Calculations on γ-InSe (gap: G0W0, wavelength: 589, thickness: 500) with r2SCAN+rVV10 with independent particles and G0W0's gap, where absorption reaches 1 per μm yield a photon energy at which the absorption coefficient reaches 1 μm⁻¹ of 1.49 eV.

With r2SCAN+U, we obtain for Sr2V2O5 [Ama2] a compression modulus of 127 GPa.

With DFT-r2SCAN, we obtain for Mn2IrPd4Zn5 [P4/mmm] a theoretical density of 10.49 g/cm3, an energy relative to competing phases of 9 meV per atom, a cohesive energy of 3.61 eV/atom and a density of states at the Fermi energy of 0.27 per eV per atom.

With DFT-r2SCAN, we obtain for OsRe3O8 [Immm] a theoretical density of 11.26 g/cm3, an energy relative to competing phases of 185 meV per atom, a cohesive energy of 5.86 eV/atom and a density of states at the Fermi energy of 0.42 per eV per atom.

With DFT-HSE06, we obtain for Ca3Si4 [P63/m] a calculated energy gap of 0.72 eV. In experiments on Ca3Si4 (P63/m), the band gap is 0.63 eV (indirect; film composition close to Ca3Si4).

With DFT-HSE06, we obtain for V6SiO8 [P63mc] a magnetization M of 0.00 μB per atom.

Calculations on CoIr2S5 [I-4] with r2SCAN+rVV10 yield a ΔHf of -0.42 eV/atom.

With DFT-r2SCAN, we obtain for V11Co3 [P6/mmm] (remark: the magnetic order is undecided) a magnetization M of 0.08 μB per atom.

With r2SCAN+U, we obtain for CuNi2CrO6 [P1] a ΔHf of -1.32 eV/atom.

With r2SCAN+rVV10, we obtain for KNa3Cr4Te8 [R-3m] a theoretical density of 5.27 g/cm3, an energy relative to competing phases of 47 meV per atom and a cohesive energy of 3.18 eV/atom.

With r2SCAN+rVV10, we obtain for Sn2O4Se [P2/m] a magnetization M of 0.00 μB per atom.

Calculations on MgCrO4 [Cmcm] with DFT-r2SCAN yield a ΔHf of -2.29 eV/atom. When MgCrO4 (phase not stated) is measured, the formation enthalpy is -321.1 kcal/mol (298 K).

Calculations on BeSiN2 [Cm] with DFT-r2SCAN yield a rigidity modulus of 183 GPa and a Young's modulus E of 434 GPa.

Calculations on ScAlZrSe5 [Pnma] with r2SCAN+rVV10 yield a calculated lowest direct bandgap of 1.24 eV.

With r2SCAN+rVV10, we obtain for PbS2 [P-3m1] a compression modulus of 34 GPa.

With DFT-r2SCAN, we obtain for SrSiAs2(2 1 1) [I-42d] a surface energy of 0.70 J/m2.